DFT results

optB88-vdW predicts that HfPt2NiSi4 in Pm has an average DOS within approximately ±0.4 eV of the Fermi level of 0.351 states/eV per atom.

DFT (r2SCAN) gives Eu4Zn7CuGa8 in I-42m (remark: not the ground state) a spin polarisation near the Fermi level of 72.01 %, a maximum spin magnetic moment on a single atom of 6.812 μ_B and an enthalpy of mixing ΔH_mix from the P4/nmm end members EuCu₂Ga₂ and EuZn₂Ga₂ of 4.145 meV atom⁻¹.

DFT (r2SCAN) predicts that P on the O site (P_O) (site 1 of 3) in BaTiV₂O₈ in C2/m (1 in every 32 substituted) has an a of 8.784 Å, a b-axis lattice constant of 5.594 Å, a lattice parameter c of 7.588 Å and a ΔV_atom/V_atom of 1.107 %.

SOGGA predicts that SnWMoSeS₅ in Cm (remark: doubtful: it includes the strain energy of another functional's geometry) has a heat of formation of -0.5 eV per atom.

DFT (r2SCAN) gives MnFeAl₂(110) in Cmcm (12.2 Å slab) (remark: doubtful) a magnetic moment of 1.0 μB per atom.

BEEF-vdW predicts that S on the F site (SF) in ordered Ba₀.₅Sr₀.₅AgTeF in P4mm (1 in every 8 substituted) (remark: doubtful: it includes the strain energy of another functional's geometry) has a substitution energy E_sub of 4.5 eV.

HSEsol gives a neutral Ti vacancy (VTi) in Sr₃ScTi₂O₉ in P3̄m1 (30-atom supercell) an average DOS within approximately ±0.4 eV of the Fermi level of 0.568 states/eV per atom.

HSE06+D3 gives Sc₂CF₂ in P3̄m1 a computed largest gap near EF of 1.905 eV and a computed HOMO-LUMO gap of 1.905 eV.

DFT-PBEsol predicts that a neutral Mo vacancy (VMo) (site 2 of 2) in ZrMoN₂ in R3̄ (48-atom supercell) (remark: doubtful: this method may have relaxed the cell to another structure than the given one) has an average DOS within approximately ±0.4 eV of the Fermi level of 0.335 states/eV per atom.

hybrid DFT (HSE06) predicts that W on the Ge site (WGe) in Cu₂GeTe₃ in Cm (1 in every 5 substituted) (remark: doubtful: the average over energy may be far from the value at the Fermi level itself, and can even change the other way) has an average DOS within approximately ±0.4 eV of the Fermi level of 0.081 states/eV per atom.

DFT-PBEsol predicts that the (100) surface of Cs3Rb2I5 in C2/m (7.6 Å film) has an ionization potential of 4.7 eV.

PET-OMAD-S (machine-learned potential) gives Ag5Cu2 in C2/m a heat of formation of 0.1 eV per atom.